Simulation summary

Calculations on NiSi in #62 (MnP-type, b < a < c, uniaxial tension along [101], all other stress components relaxed) with PBEsol (remark: not checked against measurements; not well converged with the k-mesh, so an early peak may not be real; the crystal gives way abruptly) yield an engineering tensile strain at the peak stress of 3.8 %.